Computed values

ZB GaAs, Cu–N defect pair (Cu_{Ga}–N_{As}), most stable geometry for each charge state
functional: DFT-r2SCAN
minimum eigenvalue of the elastic dipole tensor P(q = -1), electron chemical potential at the VBM (positive for a defect that expands the host): -19.7 eV
intermediate principal value of the force dipole tensor (elastic dipole, positive for dilation of the crystal) in the -1 charge state, E_F at the valence band top: -14.5 eV
largest principal value of the elastic dipole tensor in charge state -1 with the Fermi level at the VBM (positive for lattice expansion): -12.0 eV